Calculated properties

| Formula | Space group | Case | Theory | Remark | Result |
|---|---|---|---|---|---|
| O vacancy with added 2 H near the interface of nitrided SiO2 on the polar faces of 4H-SiC | - | 0.9 Å into the amorphous SiO2 from interface 1, the Si face, (0001), of 4H-SiC against nitrided SiO2 | TASK | one site in one model; one charge is only metastable; the same calculation in HSE06 missed its lab check | ε(+1/0) − E_VBM, 4H-SiC -0.95 eV |
| gas-phase dissociative electron attachment e⁻ + CF3CF=CH2 → CF3 + CH2=CF⁻ | - | parent molecule: 2,3,3,3-tetrafluoropropene | ωB97M-V//ωB97X-D3(BJ) | not checked against measurements | 0 K thermochemical threshold energy 3.08 eV |
| non-crystalline SiO2 with 4.1 surface OH groups per square nanometer | - | HfCl4 adsorbed on a full inhibitor layer of butyltrihydroxysilane (bound by Si(nBu)(OH)3 + H* → SiC4H11O2* + H2O; 2.8 per nm²), less one molecule per cell,, 1.45 nm² supercell | rev-vdW-DF2//r²SCAN+rVV10 | not checked against measurements; one patch of a glass that a learned potential made; the slab has a lower form | energy of molecular adsorption, with negative values meaning bound -1.39 eV |
| the gas-phase dissociative ionization e⁻ + MnOCl → MnO⁺ + Cl + 2 e⁻ | - | - | CCSD(T)//ωB97X-D3(BJ) | not checked against measurements | 0 K thermochemical threshold energy 12.38 eV |
| pristine (0001) facet of α-phase Al2O3 | - | C atom (bonded to 3 H and Si; C-Si 1.88 Å) of intact adsorbed SiMe2(NMe2)2, adsorbed at a surface density of 0.73 × 10¹⁴ per cm² | PBEsol ΔSCF on r²SCAN+rVV10 geometries | not checked against measurements; at best metastable, as a reacted form is lower | C 1s binding energy shift relative to C bonded to 3 H and one Si in gas-phase SiMe2(NMe2)2 0.78 eV |
| aqueous cleavage of the Zn-O bond of Zn(OH)(H2O)2-OGa(OH)2(H2O) (a cluster model of an oxide of In, Ga, Zn or Sn, such as IGZO or ITO) by H2O2 (keeping its O-O bond) | - | 3 additional explicit waters, etchant concentration 1 mol/L, via initial coordination of the entering group to the metal | ωB97M-V/SMD//B3LYP-D4 | this method missed its lab check; the change with temperature is unreliable; the metal has fewer neighbors than in many solids, so may react far more easily than its film; the metal may hold too few waters; ωB97M-V's barriers on metals are below measured ones; forms with a further bridge, which can be much lower, were left out | Δ‡G at 80 °C (greatest increase from the reactants or any preceding local minimum) 30.3 kJ mol⁻¹; common logarithm of the transition-state theory (TST) rate per bond per second in 1 molar etchant at 80 °C 8.4 |
| diamond cubic Si | Fd-3m | Re on Si's site, in its lowest form at each charge | DD-r²SCAN | - | relaxation volume of the defect with charge +1, electron chemical potential at the VBM 3.4 Å³; relaxation volume in charge state +1 with the Fermi level at the conduction band minimum 0.7 Å³; formation energy shift per percent of tensile biaxial (001) strain, q = +1, at E_F = E_V -27 meV/%; formation energy strain slope, uniaxial tension ∥ [110], q = +1, E_F − E_VBM = 0 -12 meV/% |
| Nb-for-Hf substitution in a freestanding 1T-phase HfSe2 monolayer | - | - | DFT-HSE06 | depends on the cell's size; such values missed their lab check | E(2−/1−) - E_VBM 1.55 eV; E_CBM - E(2−/1−) -0.19 eV; charge-state transition energy E(-1/-2) on the absolute vacuum scale -4.59 eV |
| N–Sr pair (neutral atoms, isolated) | - | spin treatment: unrestricted, state: lowest found | scalar-relativistic r²SCAN | - | N_α − N_β at R = 1.6 Å 1; N_α − N_β at R = 1.8 Å 1; N_α − N_β at R = 2 Å 1 |
| a-Si3N4 with an areal density of 4.3 per nm² for NH2 and 4.3 per nm² for NH | - | reaction N-H* + Ru(EtCp)2 → N-Ru(EtCp)* + EtCpH (Ru(EtCp)2 = bis(ethylcyclopentadienyl)ruthenium) at a full inhibitor layer of acetic acid (bound by AcOH + NH2* → C2H3O2* + NH3; 4.3 per nm²), 1.16 nm² supercell | HSE06-D3(BJ)//r²SCAN+rVV10 | not checked against measurements; a spectator ligand has slipped on or left its metal; its edge-sharing tetrahedra may be unusually reactive; one patch of a glass that a learned potential made; the slab has a lower form | saddle-point energy relative to the isolated reactants 2.55 eV; activation energy from the adsorbed state 3.36 eV; change in transition-state energy on inhibition, inhibited minus uninhibited, most favourable site on each surface 0.87 eV |
| amorphous In2O3 | - | In atom (bonded to 6 O; 2.75 Å from the defect) at interstitial H (charge -1; as H on metal; nearest metals In at 1.9 Å, In at 2.0 Å, In at 2.8 Å, In at 2.8 Å and In at 3.3 Å) | DFT-r2SCAN | not checked against measurements; a learned potential made the glass; usually not the lowest form at this charge; without the cell's charged background, about 0.2 eV higher per unit of positive charge; with the core hole its sign may differ | initial-state chemical shift of the In 1s binding energy from its mean in the defect-free film 0.44 eV; initial-state In 1s core-level shift (CLS) from the same atom's binding energy in the pristine structure 0.10 eV |
| gaseous GeI4 | - | name: germanium tetraiodide | binary-encounter-Bethe (BEB) theory on Hartree-Fock orbitals with an ωB97M-V threshold | not checked against measurements | total electron-impact ionization cross section at 10 eV 0.288 Å²; total electron-impact ionization cross section at 12 eV 2.55 Å²; total electron-impact ionization cross section at 15 eV 7.21 Å²; total electron-impact ionization cross section at 20 eV 13.4 Å²; total electron-impact ionization cross section at 30 eV 20.1 Å²; total electron-impact ionization cross section at 50 eV 23.6 Å² |
| gas-phase reaction BMe(NMe2)2 → BMe(NMe2) + NMe2 | - | - | CCSD(T)//PBE0-D3(BJ) | not checked against measurements | DH_298 (bond dissociation enthalpy) 455.2 kJ mol⁻¹ |
| IrAl | Pm-3m | freestanding 0.43-nm-thick (111)-oriented thin film, 5-layer slab, Al-terminated on both sides | PBEsol on rescaled r²SCAN geometries | - | DOS at E_F 0.935 states/(eV atom) |
| reaction of MoOF4 with CH3OH to form MoO(CH3O)F3 and HF in the gas phase | - | - | ωB97X-D3(BJ) | - | change in entropy from reactants to products at 298 K and 1 bar -1.3 J/(mol K); ZPE correction to ΔH_rxn -6.1 kJ mol⁻¹ |
| hexafluoroacetylacetone (enol) adsorbed on Ru(0001), with a quarter layer of O in hcp hollows (2×2) | - | molecular adsorption, coverage 0.99 nm⁻² | r²SCAN+rVV10 | - | energy cost of deforming the surface to its adsorbed geometry 0.21 eV; adsorbate deformation energy 2.32 eV; interaction energy between the distorted adsorbate and distorted surface -4.02 eV; nonlocal dispersion contribution to the adsorption energy -0.87 eV |